Calculated properties

When rhombohedral Pb$_5$S$_2$Se$_2$Te (space group R-3m, No. 166) is calculated with PW91 (remark: doubtful), the reciprocal of the direction-averaged inverse hole effective mass is 0.114 mₑ.
When monoclinic Al$_2$GaScN$_4$ (space group Cm, No. 8) (at p = 7.5 GPa) is calculated with GGA-PBEsol, the reciprocal of the direction-averaged inverse hole effective mass is 1.605 mₑ.
When α-lithium aluminate (+1.5% (0001) biaxial strain, out-of-plane dimension fixed) is calculated with GGA-PBE, the reciprocal of the direction-averaged inverse hole effective mass is 1.779 mₑ.
We ran GGA-PBEsol on orthorhombic MnCd$_3$S$_4$ (space group Pmm2, No. 25) and found that its reciprocal of the direction-averaged inverse hole effective mass is 0.481 mₑ and its largest single-site spin moment (m$_{max}$) is 3.908 μB.
When monoclinic Al$_2$Ga$_3$InN$_6$ (space group Cm, No. 8) is calculated with GGA-PBEsol (remark: doubtful), the reciprocal of the direction-averaged inverse hole effective mass is 0.637 mₑ.
When NaBiS2 (space group R-3m) (+1.6% biaxial strain in the (0001) plane, other dimensions held) is calculated with r2SCAN+D3(BJ) (remark: doubtful), the reciprocal of the direction-averaged inverse hole effective mass is 0.815 mₑ.
When GeCTe4 (space group Cc) is calculated with optB86b-vdW, the reciprocal of the direction-averaged inverse hole effective mass is 0.321 mₑ.
We ran GGA-PBE on trigonal Ga$_3$P$_2$As (space group P3m1, No. 156) and found that its reciprocal of the direction-averaged inverse hole effective mass is 0.147 mₑ, its arithmetic mean of the Voigt and Reuss shear moduli is 47.50 GPa, its Young's modulus E in the Hill approximation is 116.4 GPa, its elastic stiffness coefficient c$_{11}$ is 141.3 GPa and its elastic stiffness coefficient c$_{12}$ is 39.01 GPa.